First-principles data

Within PBEsol ΔSCF on r2SCAN+rVV10 geometries, an N atom (in a molecule with no bond to the surface; bonded to 2 H and C; accepting an H bond from O, donating an H bond to O) of intact adsorbed aniline on Si(100)-(2×1), with one OH and one H on each dimer, and every OH on the same side of the row (coverage 0.85 per nm²) (remark: not checked against measurements) is found to have a N 1s binding energy minus that of N bonded to 2 H and C in gas-phase aniline of -0.95 eV.
the gas-phase reaction P(SiH3)3 → P(SiH3)2 + SiH3 was studied in CCSD(T)//PBE0-D3(BJ), where its ΔH_diss(298 K) of the bond equals 306.5 kJ mol⁻¹.
Within transition-state theory on rev-vdW-DF2//r2SCAN+rVV10 (no better than guessing on published processes), the initial uptake of SiH3(NSi2H6) with no inhibitor on H-terminated Si(100)-(2×1) (one H per dimer atom) vs. a-SiO₂ (4.1 OH/nm²) (precursor gas at 10 Pa) (remark: this method missed its lab check on sticking probabilities; first steps on ideal surfaces, not a film's selectivity; one patch of a glass that a learned potential made; the slab has a lower form; this approach missed its lab check on selectivity) is found to have a log₁₀[r_uptake(H-terminated Si)/r_uptake(SiO₂)] at 150 °C of -15.1, a log₁₀[r_uptake(H-terminated Si)/r_uptake(SiO₂)] at 250 °C of -12.0 and a log₁₀[r_uptake(H-terminated Si)/r_uptake(SiO₂)] at 350 °C of -9.9.
A C atom (bonded to 3 H and O; one of 4 alike) of intact adsorbed Hf(OMe)4 on Mo(110) (clean surface) (adsorbate coverage of 0.89 per nm²) was studied in r2SCAN+rVV10, where its smallest bond length d(C–H) equals 1.09 angstrom, its d_max(C–H) equals 1.10 angstrom, its C–O bond length equals 1.42 angstrom and its height relative to the topmost heavy atom of the surface before adsorption equals 3.2 angstrom.
Co_B in cubic BAs (defect charge -1, spin moment 3 μ_B, concentration 1·10²⁰ cm⁻³, RTA solution at T = 300 K, neglecting scattering by free electrons and holes) was studied in r2SCAN + T-matrix and Boltzmann transport (remark: this method missed its lab check on dopants that give free carriers; leaves out scattering by the defect's spin or reorientation), where its phonon frequency at 50% cumulative lattice thermal conductivity equals 3.4 THz and its phonon mean free path at 50% cumulative thermal conductivity equals 220 nm.
The N_O–Hᵢ center in quartz (SiO₂) (P3₂21, #154) (charge +1, spin 1/2, about C1 symmetry, nucleus: Si with 3 O at 1.58 to 1.59 Å and 1 N at 1.80 Å, 1.8 Å from the atom with the most spin, mean of 2 alike) was studied in r2SCAN on HSE06 geometries, where its atomic spin population (Voronoi partitioning) equals -0.009 electrons.
Within r²SCAN, an In atom (neighbours O at 2.09, 2.11, 2.17, 2.18, 2.21 and 2.47 Å; nearest metal Zn at 2.77 Å) in a-InGaZnO₄ (low density, 5.53 g/cc) (pristine structure from quench run 2) (remark: not checked against measurements; a learned potential made the glass) is found to have an initial-state ΔBE(In 1s) vs. the In mean in the defect-free film of 0.16 eV.
Within LC-ωPBE-D3(BJ)/SMD//B3LYP-D4, the aqueous cleavage of the Si-N bond of SiCl(OH)2-NHSiH3 (a cluster model of nitride with leftover Cl) by acid hydrolysis with H3O⁺ (3 further explicit waters, etchant at 1 mol/L, associative path) (remark: this method missed its lab check) is found to have a G(reactant complex) − G(separated reactants) at 25 °C of 35.7 kJ mol⁻¹, a Gibbs energy of activation Δ‡G for TS1 measured from the isolated reactants (formation of the Si-O bond, 25 °C) of 57.4 kJ mol⁻¹, a free energy of intermediate 1 (adduct) at 25 °C with respect to the separated reactants of 34.1 kJ mol⁻¹, a free energy of the hydrogen-transfer transition state TS2 with respect to the isolated reactants at 25 °C of 36.5 kJ mol⁻¹, a Gibbs free energy of the second intermediate (adduct) relative to the separated reactants at 25 °C of 12.1 kJ mol⁻¹ and a Gibbs free energy of TS3 (Si-N bond cleavage) relative to the separated reactants at 25 °C of 44.2 kJ mol⁻¹.
A C atom (in C7H20NSi, which has no bond to the surface; bonded to 3 H and C; one of 2 alike) of reacted SiMe3(NEt2) (turned into C7H20NSi (with H from the slab, with no bond to the surface)) on Ru(0001) slab with H adatoms in threefold fcc sites at full monolayer coverage (adsorbate coverage of 0.99 per nm²) was studied in RPBE ΔSCF on r2SCAN+rVV10 geometries (remark: its lab check passed, but had no case like this; other products may be lower; the hole is probably overscreened in this small cell; a charge-transfer final state, so the main line may lie higher), where its Fermi-referenced C 1s XPS binding energy calibrated to a single measured peak equals 286.20 eV.
the aqueous cleavage of the Si-O bond of Si(CH2Cl)(OH)2-OSiH3 (a cluster model of a low-k film or a silane's monolayer) by water (helped by H3PO4) (1 M etchant, 3 more waters treated explicitly, associative channel) was studied in B3LYP-D4/C-PCM (remark: this method missed its lab check), where its Gibbs free energy increase at 25 °C between the two points that define the ωB97M-V barrier equals 92.4 kJ mol⁻¹.
Within HSE06 ΔSCF on r2SCAN+rVV10 geometries, a surface O atom (bonded to H and Si, and to Hf of the adsorbate; donating an H bond to O; level with the adsorbate-free surface's top heavy atom; one of 3 alike) beside intact adsorbed HfBr4 on 4H-SiC(0001) surface whose top silicon atoms each carry one chemisorbed OH (adsorbate coverage of 1.02 per nm²) (remark: its lab check passed, but had no case like this; an idealized termination) is found to have an E_B(O 1s) (adsorbate-free surface E_vac = 0, calibrated to one experimental line) of 537.29 eV.
Within r2SCAN on r2SCAN+rVV10 geometries, a freestanding (111)-oriented HfO₂ thin film 5 cation layers thick, cut from the ferroelectric orthorhombic Pca2_1 phase (c-axis polarization, 6 H₂O added to each side of the slab, in-plane cell area 45 Å²) (remark: the same calculation in r2SCAN+rVV10 missed its lab check; includes the effect of the field from its faces' net charge) is found to have an average adsorption energy E_ads per H₂O molecule, referenced to the clean slab (negative if favourable) of -0.998 eV.